Calculated properties

1. [Ba(H₂PO₄)(H₂O)₈]⁺ in aqueous solution, tricapped trigonal prismatic, singlet, ligand bound by 1 phosphoryl O, protonated at phosphoryl O ×2; ligand, in any protonation state: phosphate: B3LYP-D4/C-PCM with no outer waters O-H bond length of the most positive H 0.973 Å, zero-point energy 594.2 kJ/mol, coordination number of Ba 9
2. Nb_Ir defect 4.4 Å below the Ir(111) surface: BEEF-vdW on rescaled rev-vdW-DF2 geometries (remark: the same calculation in rev-vdW-DF2 missed its lab check on pure metals) substitution energy (Nb taken from solid Nb, Ir returned to solid Ir) -2.04 eV
3. interstitial H near the interface of Si3N4 on the polar faces of GaN, 2.5 Å into the amorphous Si3N4 from interface 2, the N face, (000-1), of GaN against Si3N4, bonded to 1 N at charge +1, bonded to 1 Si at charge -1: TASK (remark: one site in one model; shallow levels aren't counted; its depth differs with its charge) stable charge with the Fermi level at the VBM of GaN 1 e, stable charge with the Fermi level at the CBM of GaN -1 e
4. Al(C2H5)2F adsorbed on Al-terminated Al3Ta(110): rev-vdW-DF2 Al-F bond length within the adsorbate 1.88 Å
5. bixbyite In2O3 [Ia-3], interstitial O, charge +1, spin 1/2, about C1 symmetry, nucleus: In with 6 O at 2.16 to 2.23 Å, 4.69 Å from the atom with the most spin: hybrid DFT (HSE06) (remark: the isotropic part lacks core polarization) isotropic ¹¹⁵In hyperfine coupling a -4.88 MHz, axial ¹¹⁵In hyperfine coupling b (A∥ = a + 2b) 0.37 MHz
6. vitreous Al₂O₃, one Ar atom, most stable site in a single supercell, center 2.31 Å from the nearest unperturbed host atom, shortest guest–host distance d(Ar–O) = 2.54 Å, static: r2SCAN+rVV10 (remark: a learned potential made the glass) Bader charge of Ar -0.04 e, largest displacement of an atom of the glass 0.25 Å, strain energy of the glass 0.36 eV
7. gas-phase ion-pair formation e⁻ + Rh(MeCp)(cod) → Rh(MeCp)⁻ + cod⁺ + e⁻, cod: 1,5-cyclooctadiene: B2GP-PLYP-D3(BJ)//ωB97X-D3(BJ) (remark: not checked against measurements; the double hybrid and the other functionals disagree) thermochemical threshold energy at 0 K 12.19 eV
8. wurtzite AlN with Sc on 25% of the cation sites, (0001) film at +3% biaxial strain, one quasi-random Al36Sc12N48 cell, single domain: DFT (LDA) (remark: not checked against measurements) piezoelectric constant e33 3.68 C/m², piezoelectric constant e31 -0.76 C/m², piezoelectric constant e15 -0.11 C/m², piezoelectric constant e31,f of a clamped film -4.11 C/m²
9. clean Co(0001) surface, reaction MoO2Cl2 → MoO2Cl* + Cl* at a full inhibitor layer of ethanol (bound by EtOH → C2H5O* + ½ H2; 5.4 per nm²), surface cell area 1.47 nm²: optB88-vdW//r2SCAN+rVV10 (remark: not checked against measurements; the inhibitors move aside, over an unknown barrier) reaction energy (from the separated reactants to the adsorbed products) -1.00 eV
10. amorphous hydrogenated silicon carbide (a-SiC:H) containing 42 at.% hydrogen (Si₄₀C₄₄H₆₀ model), one He atom: r2SCAN on r2SCAN+rVV10 geometries (remark: not checked against measurements; the glass is a bond-switching model) barrier to permeation (highest point of the easiest path through the glass, relative to the free gas, median over 5 cells) 0.62 eV, barrier to diffusion (highest point of the easiest path through the glass, relative to the lowest site, median over 5 cells) 0.59 eV
11. gaseous LuBr3, name: lutetium tribromide: ωB97X-D3(BJ) harmonic wavenumber (mode 1 of 6 in ascending order) 32 cm-1, harmonic wavenumber (mode 2 of 6 in ascending order) 52 cm-1, harmonic wavenumber (mode 3 of 6 in ascending order) 53 cm-1, harmonic wavenumber (mode 4 of 6 in ascending order) 217 cm-1, harmonic wavenumber (mode 5 of 6 in ascending order) 267 cm-1, harmonic wavenumber (mode 6 of 6 in ascending order) 267 cm-1
12. Mo-site-doped 2H-MoSe₂ (P63/mmc) with an atomic ratio Re/(Mo + Re) of 3.12% (5.0×10²⁰ cm⁻³), ordered uncharged dopants in a bulk layered crystal, r2SCAN+rVV10-optimized lattice of the undoped material, spin-orbit effects ignored: LAK on r2SCAN+rVV10 geometries (remark: the same calculation in HSE06 missed its lab check; the mass is rough, as the band is strongly mixed; the sampled k-points may miss some valleys) optical effective mass of the electrons 0.681 m_e, unscreened plasma energy 1.01 eV
13. InGaZnO4 [P2/m], Re on Ga's site, with its cations ordered, net spin 0 μB at charge +4 and 1 μB at charge +3: DFT (r2SCAN) (remark: one charge would lose its carrier to a band; such energies were too low in their lab check) vertical emission energy if radiative (electron capture at charge +4) 1.10 eV, vertical photoionization energy (hole release from charge +4) 0.69 eV
14. CH3CH2CH adsorbed on Al-terminated RuAl(100): optB88-vdW//rev-vdW-DF2 (remark: the same calculation in rev-vdW-DF2 missed its lab check) formation energy (against CH4(g) and H2(g)) 2.19 eV
15. clean Ru(0001) surface, C atom (in CH3; bonded to 3 H, and to 3 Ru of the surface; one of 2 alike) of reacted AlMe3 (split into CH3Al (on Ru) and 2 × CH3 (on Ru)), areal coverage of 0.99 per square nanometer: RPBE ΔSCF on r2SCAN+rVV10 geometries (remark: not checked against measurements; other products may be lower) core-level C 1s binding-energy shift (relative to C bonded to 3 H and Al in gaseous AlMe3, after adding the adsorbate-free surface's work function) -0.32 eV
16. perovskite CaTiO3 with 1 Ca vacancy and 1 O vacancy in 8 formula units, lowest arrangement found, stress-free, space group Pm, pseudocubic axes a ≤ b ≤ c: DFT (LDA) (remark: not checked against measurements; functionals give different space groups) lattice constant a 3.750 Å, lattice constant b 3.772 Å, lattice constant c 3.789 Å, volume per formula unit 53.59 Å³, mean bond angle at the anions that join octahedra 154.0 degrees, largest deviation of a cell angle from 90° 1.2 degrees